cubic TaSn (space group P213), (001) facet, 5.4 Å thin film; PBEsol; E_vac − E_F 4.05 eV
GaAlAs2 (space group P3m1), Cd substituting for Ga (site 1 of 3), 1 in 12; HSE06 (remark: doubtful); theoretical largest spacing between adjacent energy levels near the Fermi level 1.398 eV; net spin magnetic moment per cell 0.000 Bohr magnetons; maximum local spin moment 0.000 Bohr magnetons
orthorhombic Rh2Pt (space group Pnma); r2SCAN; length of lattice vector a 5.438 Å; length of lattice vector b 3.853 Å; unit-cell parameter c 8.155 Å
rutile CrO2 (space group P42/mnm), (100) facet, 4.4 Å thin film; r2SCAN; net spin moment 0.67 μB/atom
tetragonal ordered Ba0.25Sr0.75S (space group P4/mmm), (110) facet, 6.1 Å thin film; HSE06; ionisation energy 4.88 eV
wolframite-type ScTaO4 (space group P2/c), point defect Nb_Sc, 1 in every 4 substituted; vdW-DF-C09 (remark: doubtful: it includes the strain energy of another functional's geometry); ΔE_sub 4.76 eV
cubic WCr (space group Pm-3m), (110) facet, 8.5 Å thin film; HSE06; E_vac − E_F 4.91 eV
orthorhombic Cd2HgTe3 (space group Pmn21), point defect In_Cd (site 1 of 2), 1 in every 8 substituted; r2SCAN; length of lattice vector a 4.665 Å; length of lattice vector b 14.02 Å; unit-cell parameter c 6.584 Å; mean dopant–neighbour distance over the 4 closest atoms 2.892 Å; change in cell volume per atom 1.598 %
tetragonal V3Cr5 (space group P4/mmm), (110) facet, 10.1 Å thin film; MS-B86bl; E_vac − E_F 4.63 eV
hexagonal CsMgBr3 (space group P63/mmc), (10-10) facet, 13.1 Å thin film; HISS (remark: doubtful: it includes the strain energy of another functional's geometry); surface energy γ 0.08 J m⁻²
Hf3Ti7Ga3Sb3 (space group P-62m), Ge substituting for Sb, 1 in 6; r2SCAN; ΔE_sub -0.48 eV
tetragonal Sc2BiO (space group P4/nmm), point defect V_Sc^{0} (10-fold site), 32-atom simulation cell, with respect to the elemental phases; MACE-MPA-0 (machine-learned potential); formation energy 1.32 eV
tetragonal Ti2CO (space group I41/amd), point defect N_C, 1 in every 8 substituted; OFR2 (remark: doubtful: it includes the strain energy of another functional's geometry); ΔE_sub -1.49 eV
Sr3Ca5 (space group R-3m), (11-20) surface, 10.0 Å film; HSE06 (remark: doubtful); density of states N(E) averaged over approximately E_F ± 0.2 eV 1.175 states/eV per atom
CrZn8 (space group I4/mmm); optB86b-vdW; theoretical band gap 0.00 eV
cubic VCrMnSi (space group F-43m); r2SCAN (remark: doubtful); density of states N(E) averaged over approximately E_F ± 0.4 eV 0.476 states/eV per atom; spin polarization near the Fermi level -97.11 %; maximum local spin moment 1.734 Bohr magnetons
orthorhombic SrCa3Pd4P4 (space group Pmm2); r2SCAN; bulk modulus K 85 GPa
tetragonal Ca2ZnSn (space group P4/mmm), point defect Sn_Zn^{0}, 32-atom simulation cell, with respect to the elemental phases; PBEsol; formation energy -0.61 eV
monoclinic Mo3VS4Te4 (space group Pm), point defect As_Te (site 3 of 4), 1 in every 8 substituted; BEEF-vdW; density of states N(E) averaged over approximately E_F ± 0.4 eV 0.575 states/eV per atom
tetragonal BaAu2GaAl (space group P4/nmm), (100) facet, 9.2 Å thin film; r2SCAN; E_vac − E_F 3.47 eV
SrIr2Ge2 (space group I4/mmm); r2SCAN; density of states N(E) averaged over approximately E_F ± 0.4 eV 0.259 states/eV per atom
orthorhombic Al3PAs2 (space group Imm2); MACE-MPA-0+D3(BJ) (machine-learned potential); arithmetic mean of the Voigt and Reuss shear moduli 38.04 GPa; Hill Young's modulus E_H 100.6 GPa; VRH Poisson's ratio 0.322; calculated Vickers hardness (empirical relation) 5.744 GPa; polycrystalline P-wave velocity 6.608 km/s; polycrystalline transverse sound velocity 3.386 km/s
orthorhombic TiRuSi (space group Pnma), point defect Ge_Si, 1 in every 8 substituted; r2SCAN; density of states N(E) averaged over approximately E_F ± 0.4 eV 0.443 states/eV per atom
orthorhombic Tm2Ni2Al (space group Immm); r2SCAN; net spin moment 0.69 μB/atom